Computed values

We ran DFT (PBEsol) on trigonal LaAl2Ge2 in P-3m1, no. 164 and found that its phonon contribution to the resistivity at room temperature along the best-conducting axis is 15.95 uOhm cm, its ρ_max/ρ_min over crystal directions is 5.15 and its line resistivity at 8 nm linewidth and 300 K (square cross-section) is 27.3 uOhm cm.
When monoclinic BiCdO2I in P2_1/m, no. 11 is calculated with hybrid DFT (HSE06), the volume per atom is 23.5 A^3/atom.
We ran a learned potential, which relaxed it where DFT didn't on trigonal Ba2SrS2 in P-3m1, no. 164 and found that its volume V from ML-potential-only geometry optimization is 36.50 A^3/atom, its energy of formation from structural optimisation using only a machine-learning force field is -1.875 eV atom⁻¹ and its energy above the convex hull after relaxation with a machine-learned potential alone is 104 meV atom⁻¹.
When rhombohedral CuBeScS3 in R3m, no. 160 is calculated with DFT (r2SCAN), the ρ is 3.50 g/cm³, the energy relative to the most stable decomposition products is 44 meV atom⁻¹ and the cohesive energy (E_coh) is 4.79 eV atom⁻¹.
When rock-salt ScBi in Fm-3m is calculated with isotropic Eliashberg theory in PBEsol, the superconducting Tc within the isotropic approximation to Eliashberg theory is 0.0 K.
We ran DD-r2SCANH with spin-orbit coupling on monoclinic BaBrO2(ClO2) in Cm, no. 8 and found that its excess of the smallest direct bandgap over the fundamental bandgap at the DD-r2SCANH level is 0.03 eV.
We ran DFT (r2SCAN) on Li2ZnO2 in P-3m1 and found that its calculated VBM–CBM gap is 3.80 eV.
We ran phonons alone in r2SCAN, at 300 K on tetragonal LiPt2Zn in P4/mmm, no. 123 and found that its electron mean free path λ at room temperature (r2SCAN) is 32.5 nm.